DFT results

DFT (r2SCAN) predicts that LiSe (P63/mmc, No. 194) has a heat of formation of -0.99 eV per atom.
vdW-DF-cx predicts that Hg2GeTe3 (Cmc21, No. 36) has a calculated band gap of 0.00 eV.
DFT (r2SCAN) predicts that Hf2Nb3 (I4/mmm, No. 139) has a calculated band gap of 0.00 eV.
DFT (r2SCAN) predicts that EuHfZr2N4 (R3m) has a cell volume per atom of 12.9 Å^3/atom.